{"formula": "methylated amorphous SiO2 with 2.8 Si-CH3/nm² and 1.4 OH/nm² (model of SiOCH)", "case": "reaction C10H23Si* + H2 → C10H24Si + H* at a full inhibitor layer of (dimethylamino)dimethyl(octyl)silane (bound by SiMe2(nOct)(NMe2) + H* → SiC10H23* + C2H7N; 0.7 per nm²), 1.45 nm² periodic slab model", "xc": "r2SCAN+rVV10", "remark": "crowded by its periodic images; one patch of a glass that a learned potential made; the slab may have a lower form", "dTS(Si–H) of the bond formed in the reaction [Å]": 1.75, "dTS(H–O) of the bond formed in the reaction [Å]": 1.34, "transition-state distance of the cleaved H-H bond [Å]": 0.91, "Si–O separation at the saddle point for the bond that breaks [Å]": 2.11, "lower bound on the saddle-point imaginary frequency [cm⁻¹]": 925, "zero-point correction to the TS energy referenced to the separated reactants [eV]": 0.10}